DFT results

## Mo6Ta5Hf (space group Immm)
DFT-r2SCAN results
position of the reflectivity dip: 460 nm
minimum reflectance of the dip: 47 %